First-principles data

With DD-RSH-CAM, we obtain for SrCaPI in R3m a theoretical widest gap near the Fermi level of 2.786 eV and a theoretical gap between filled and empty levels of 2.786 eV.